Computed values

We ran DFT-r2SCAN on Sc6ZnSe5 [C2/m] and found that its width of the hyperbolic region is 0.00 eV and its ⟨ε_2^inter⟩ (800–2500 nm) is 17.

We ran DFT-r2SCAN on Sc4Pd2AuZn [R-3m] and found that its width of the hyperbolic region is 0.00 eV and its ⟨ε_2^inter⟩ (800–2500 nm) is 20.

When AuPd4Sr2Sb3 [P-4m2] is calculated with DFT-r2SCAN, the width of the hyperbolic region is 0.00 eV and the ⟨ε_2^inter⟩ (800–2500 nm) is 23.

When AuHf4PN2 [P-6m2] is calculated with DFT-r2SCAN, the width of the hyperbolic region is 0.00 eV and the ⟨ε_2^inter⟩ (800–2500 nm) is 36.

When Rh3ZrMg2 [P-3m1] is calculated with DFT-r2SCAN, the width of the hyperbolic region is 0.00 eV and the ⟨ε_2^inter⟩ (800–2500 nm) is 41.

When InAuPt2Mg2La3 [Amm2] is calculated with DFT-r2SCAN, the width of the hyperbolic region is 0.00 eV and the ⟨ε_2^inter⟩ (800–2500 nm) is 37.

We ran DFT-r2SCAN on In5Ag4Sr2 [Fmmm] and found that its width of the hyperbolic region is 0.00 eV and its ⟨ε_2^inter⟩ (800–2500 nm) is 48.

When Nb5Sr5O17 [Pnnm] is calculated with DFT-r2SCAN, the width of the hyperbolic region is 0.18 eV and the ⟨ε_2^inter⟩ (800–2500 nm) is 4.3.

When Ni9ScSb2 [P4/mmm] is calculated with DFT-r2SCAN, the width of the hyperbolic region is 0.00 eV and the ⟨ε_2^inter⟩ (800–2500 nm) is 53.

We ran DFT-r2SCAN on Rh2Y [P63/mmc] and found that its width of the hyperbolic region is 0.00 eV and its ⟨ε_2^inter⟩ (800–2500 nm) is 61.

When CaMg2Au [Cmcm] is calculated with DFT-r2SCAN, the width of the hyperbolic region is 0.00 eV and the ⟨ε_2^inter⟩ (800–2500 nm) is 38.

When In4Rh5Mn [P4/mmm] is calculated with DFT-r2SCAN, the width of the hyperbolic region is 0.00 eV and the ⟨ε_2^inter⟩ (800–2500 nm) is 29.

We ran DFT-r2SCAN on MgMo4Rh5 [P4/mmm] and found that its width of the hyperbolic region is 0.00 eV and its ⟨ε_2^inter⟩ (800–2500 nm) is 47.

When Ga4LaCa [Immm] is calculated with DFT-r2SCAN, the width of the hyperbolic region is 0.04 eV and the ⟨ε_2^inter⟩ (800–2500 nm) is 29.

When Co3Sc2Si [R-3m] is calculated with DFT-r2SCAN, the width of the hyperbolic region is 0.00 eV and the ⟨ε_2^inter⟩ (800–2500 nm) is 45.

We ran DFT-r2SCAN on IrCaGe2Si [I4mm] and found that its width of the hyperbolic region is 0.00 eV and its ⟨ε_2^inter⟩ (800–2500 nm) is 38.